First-principles data

Within harmonic transition-state theory on rev-vdW-DF2, conversion of the ring species cyclo[CCH2CH2CHCHCH2CHCH]* to cyclo[CCCH2CH2CHCHCH2CH]* with release of H* onto Rh(211) (remark: this method missed its lab check on barriers) is found to have a log10 of the forward rate constant in s⁻¹ at 200 °C of 8.4, a log10 of the forward rate constant in s⁻¹ at 300 °C of 9.3, a log10 of the forward rate constant in s⁻¹ at 400 °C of 9.9 and a log10 of the reverse rate constant in s⁻¹ at 300 °C, per site at unit coverages of 6.5.
structurally amorphous VSi2 (formed by rapid cooling of the melt) was studied in PBEsol (remark: not fully relaxed; a learned potential made the glass), where its minimum V–V interatomic distance equals 2.40 angstrom, its min. V-to-Si NN distance equals 2.28 angstrom and its minimum Si–Si interatomic distance equals 2.30 angstrom.
An H atom (neighbours In at 1.77 Å (which has 3 O), Ga at 1.94 Å (4 O); nearest O at 2.30 and 2.65 Å) at an O vacancy holding one H (charge 0; as H on metal; the missing O was bonded to 3 In; nearest metals In at 2.1 Å, In at 2.1 Å, In at 2.2 Å, Zn at 2.9 Å and Ga at 3.5 Å) in melt-quenched amorphous InGaZnO4 (quench rate 3 K/ps) was studied in r2SCAN (remark: not checked against measurements; a learned potential made the glass; it may ionize in a larger cell; this form is never the stable one in HSE06), where its Fermi contact term of the ¹H hyperfine interaction equals 111 MHz, its principal hyperfine parameter Aii of ¹H (smallest in magnitude) equals 109 MHz, its principal value of A(¹H) with the second-largest magnitude equals 110 MHz and its largest-magnitude principal value of the ¹H hyperfine tensor equals 114 MHz.
Within HSE06-D3(BJ)//r²SCAN+rVV10, the reaction SiCl3* → SiCl2* + Cl* (decomposition of an adsorbed fragment; the group's Cl moves to a surface Si atom that is two bonds from its site, and its Si atom bonds to a surface Si atom that is two bonds from its site) at the two atoms of one dimer (Si-SiCl3 and Si-Cl) on Si(001)-(2×1) with no spectator adsorbates around the reaction site (A = 2.36 nm² per surface cell) (remark: not checked against measurements; a state with two lone dangling bonds may have a lower, spin-polarized form) is found to have a ΔrE of -0.56 eV.
Y-doped wurtzite Al0.75Sc0.25N with Y on 8.33% of cation sites ((0001)-oriented film at 0% biaxial strain, single Al32Sc12Y4N48 special quasirandom structure) was studied in r²SCAN+rVV10 (remark: not checked against measurements), where its lattice parameter a equals 3.284 angstrom and its c-axis lattice parameter equals 5.032 angstrom.
Within r²SCAN with semicore states, an In atom (bonded to 5 O at 2.05 to 2.45 Å) in amorphous oxide with a metal composition of In:Ga:Zn = 3:1:2 (non-defective cell, melt-quench realization 7) (remark: such values missed their lab check, which had only other elements; a learned potential made the glass) is found to have a quadrupole coupling constant C_Q of ¹¹⁵In of -341 MHz.
Vacancies created by randomly removing Mo atoms in Al5Mo (R-3c, rhombohedral) (defect-to-lattice-site ratio 6.2:100, corresponding to 38% of the molybdenum positions) was studied in PBEsol, where its ρ_calc equals 3.53 g/cm^3 and its relative volume difference from the pristine crystal with the same number of sites (uncertain by 0.5 percentage points or more) equals 0.7 %.
Within ωB97M-V//ωB97X-D3(BJ), gaseous AlH3(PH3) (name: trihydrido(phosphine)aluminium) is found to have a contribution of hydrogen 1s atomic orbitals to the molecular orbital that loses an electron on vertical ionization of 70 %, a contribution of aluminum 3p atomic orbitals to the molecular orbital that loses an electron on vertical ionization of 26 %, a residual weight of the vertically ionized orbital after projecting out the occupied free-atom shells of 4 % and a root-mean-square radius of the orbital emptied on vertical ionisation of 1.7 angstrom.
Within r²SCAN+rVV10 on rev-vdW-DF2 geometries, an ordered monolayer of the sulfonic acid C8H18O3S (R-SO3H → RSO3* + H*, R = octyl, H* on a surface anion) on bare anatase TiO2(101) (3.45 molecules per nm², 2 per cell) (remark: not checked against measurements) is found to have an energy change per molecule on reaction of the gas with the uncoated surface (negative if energy is released) of -2.57 eV.
Within B2GP-PLYP-D3(BJ)//ωB97X-D3(BJ), the gas-phase dissociation CF3COMe → CF3C(O)CH2 + H (parent molecule: 1,1,1-trifluoroacetone) (remark: not checked against measurements) is found to have a bond dissociation energy D_0 of 4.04 eV.
Within r2SCAN, a defect pair of carbon incorporated on the aluminum sublattice and carbon incorporated on the aluminum sublattice (C_Al–C_Al) in α-aluminum(III) oxide (R-3c, rhombohedral) (charge +2, Ci symmetry, local vibrational mode: the 6th highest of 6, mostly of atoms other than the defect's C and C) (remark: its lab check passed, but had no case like this) is found to have a harmonic frequency of 1037 cm-1 and a harmonic frequency with both ¹²C atoms of the defect replaced by ¹³C of 1036 cm-1.
a free pair of neutral gallium and silver atoms (minimum-energy electronic state among those found) was studied in scalar-relativistic r²SCAN, where its energy of the HOMO with the atoms 0.7 Å apart equals -5.04 eV, its energy of the HOMO with the atoms 0.8 Å apart equals -5.60 eV, its energy of the HOMO with the atoms 0.9 Å apart equals -5.57 eV, its energy of the HOMO with the atoms 1 Å apart equals -5.16 eV, its energy of the HOMO with the atoms 1.1 Å apart equals -4.48 eV and its energy of the HOMO with the atoms 1.2 Å apart equals -4.23 eV.